Crystal	Space group	System	Theory	Remark	Result
monoclinic ordered PtGe$_{0.5}$Si$_{0.5}$	#6	antimony-for-germanium substitution (Sb$_{Ge}$) (site 3 of 4), 25% Sb doping	LDA	-	density of states within about 0.4 eV of the Fermi level 0.308 states/eV per atom
MgCdZn8Se10	Pm	-	PET-OMAD-S (machine-learned potential)	-	bulk modulus 59 GPa
1T-tantalum disulfide	-	two-dimensional crystal, 1-layer	PET-OMat-S (machine-learned potential)	doubtful: it includes the strain energy of another functional's geometry	formation energy -1.04 eV/atom
L12 Ni3Fe	Pm-3m	(111) surface, 8.1 Å film	vdW-DF-C09	doubtful: it includes the strain energy of another functional's geometry	surface energy 2.81 J/m2
Ta2NbN3	R32	Zr substituting for Ta, 1 in 8	PET-OMAD-S (machine-learned potential)	-	substitution energy -0.63 eV
rhombohedral Si$_4$CGe$_3$	#160	indium-for-silicon substitution (In$_{Si}$) (next to 4 Ge), 25% In doping	LDA	-	density of states within about 0.4 eV of the Fermi level 0.183 states/eV per atom
orthorhombic CoSBr	#59	-	vdW-DF-cx	-	density of states within about 0.2 eV of the Fermi level 0.261 states/eV per atom
trigonal TlAlPSb	#156	-	r²SCAN	-	computed band gap 0.00 eV